Calculations on the CuAu(101)/GaN(10−10) (wurtzite structure) interface with r2SCAN+rVV10 (remark: this method failed its lab check) yield a work of separation of 1.68 J/m², a work of adhesion (at most twice the metal's surface energy) of 1.68 J/m² and a contact angle of 79 degrees.
With r2SCAN+rVV10 with HSE06 band edges, we obtain for tetragonal CsAgO(110) on trigonal PtS2(0001) a valence offset (film less substrate) of 0.21 eV and a conduction offset (film less substrate) of 1.74 eV.
Calculations on P4/mbm Hf3Si2(100) on R3m KNO3(11-20) with r2SCAN+rVV10 (remark: this method failed a lab check: work of separation) yield a work of separation of 3.73 J/m².
With r2SCAN+rVV10 with HSE06 band edges, we obtain for P4/nmm ThOTe(001) on F-43m InP(100) a valence offset (film less substrate) of -0.35 eV and a conduction offset (film less substrate) of -1.19 eV.